Calculated properties

Within mBJ, TaSbO₅ (Cc, #9) is found to have a computed VBM–CBM gap of 3.2 eV.